Calculated properties

At the HSE12s level, CoNiInSb(100) surface (space group P2_1, no. 4) (19.4 Å thin film) (remark: doubtful: it includes the strain energy of another functional's geometry) shows a surface energy of 0.60 J m⁻².
At the DFT-PBEsol level, the (110) surface plane of CuSbS2 (copper antimony disulfide) (space group C2/c, no. 15) (9.8 Å thin film) (remark: doubtful: the cells may differ in a second way, such as a distortion that only some of them made, so their differences needn't come from the stated change) shows a surface energy of 0.05 J m⁻².